{"compound": "Ti3HfCN3", "space_group": "P4/mmm, no. 123", "method": "rVV10", "density of states within about 0.4 eV of the Fermi energy [states/eV per atom]": 0.399}